According to r2SCAN, a V_Zn^{0} center (site 5 of 5) in CdZn5S4Te2 in P3m1, No. 156 (36-atom supercell) has an average outward relaxation of the first-neighbor shell around the defect of 0.084 angstrom and a maximum host-atom displacement of 0.213 angstrom.

According to r2SCAN, a V_Mg^{0} center in ordered Mg0.25Cd0.25Zn0.5O in I-42m, No. 121 (32-atom supercell) has an average outward relaxation of the first-neighbor shell around the defect of 0.227 angstrom and a maximum host-atom displacement of 0.227 angstrom.

At the r2SCAN level, a W_Ir^{0} center in Nb6WIr in Amm2, No. 38 (32-atom supercell) shows an average outward relaxation of the first-neighbor shell around the defect of -0.001 angstrom and a maximum host-atom displacement of 0.018 angstrom.

According to r2SCAN, a V_Hf^{0} center (site 3 of 3) in Hf6NbC7 in R-3m, No. 166 (42-atom supercell) has an average outward relaxation of the first-neighbor shell around the defect of 0.122 angstrom and a maximum host-atom displacement of 0.126 angstrom.

According to r2SCAN, a Pd_Mg^{0} center in Mg2Pd3As2 in C2/m, No. 12 (28-atom supercell) has an average outward relaxation of the first-neighbor shell around the defect of -0.037 angstrom and a maximum host-atom displacement of 0.448 angstrom.

At the r2SCAN level, a V_Se^{0} center in Ba3SSe2 in P-3m1, No. 164 (24-atom supercell) shows an average outward relaxation of the first-neighbor shell around the defect of 0.070 angstrom and a maximum host-atom displacement of 0.072 angstrom.

According to r2SCAN, a Ge_Ta^{0} center in YTaGe in I4/mmm, No. 139 (30-atom supercell) has an average outward relaxation of the first-neighbor shell around the defect of -0.018 angstrom and a maximum host-atom displacement of 0.166 angstrom.

According to r2SCAN, a V_Al^{0} center (next to 6 Al, 6 Rh and 2 Ru) in RuRh3Al4 in Pmmm, No. 47 (32-atom supercell) has an average outward relaxation of the first-neighbor shell around the defect of -0.015 angstrom and a maximum host-atom displacement of 0.055 angstrom.

At the r2SCAN level, a Sc_Hf^{0} center (site 1 of 2) in ordered Sc1.5In0.5HfN3 in Pm, No. 6 (24-atom supercell) shows an average outward relaxation of the first-neighbor shell around the defect of 0.018 angstrom and a maximum host-atom displacement of 0.025 angstrom.

At the r2SCAN level, a Pt_Rh^{0} center in RhPtSi in F-43m, No. 216 (48-atom supercell) shows an average outward relaxation of the first-neighbor shell around the defect of 0.054 angstrom and a maximum host-atom displacement of 0.054 angstrom.

At the r2SCAN level, a V_Sc^{0} center (8-fold site) in Sc3Rh4Ga in R-3m, No. 166 (32-atom supercell) shows an average outward relaxation of the first-neighbor shell around the defect of 0.023 angstrom and a maximum host-atom displacement of 0.105 angstrom.

At the r2SCAN level, a V_As^{0} center (next to 3 Al and 1 Ga) in GaAl2As3 in Cmc21, No. 36 (72-atom supercell) shows an average outward relaxation of the first-neighbor shell around the defect of -0.178 angstrom and a maximum host-atom displacement of 0.568 angstrom.